Simulation summary

## 4H-silicon carbide, vacant C lattice site, 4H polytype, quasi-cubic (k) C site, charge +2
PBEsol (partly with r²SCAN force constants) + T-matrix results
remark: not checked against measurements; the defect's scattering is probably a little low; a weak resonance can come from the cell's size; from a small supercell, whose images affect the defect strongly; a lower structure may have been missed; this charge state may not be the stable one
resonance frequency for phonon scattering: 4.8 THz